Simulation summary

YAgTe$_{2}$ (yttrium silver telluride) [P$\bar{4}$2$_{1}$m] by GW (G0W0 from r2SCAN) -> calculated E$_{gap}$ 1.60 eV
SrCu$_{2}$SiS$_{3}$Se [P1], +1.6% biaxial strain in the (001) plane by r2SCAN meta-GGA -> lowest ω$_{opt}$(Γ) (< 0 if imaginary) 49.95 cm^-1, one-third of the trace of the high-frequency dielectric tensor 5.944, directionally averaged long-wavelength refractive index 2.438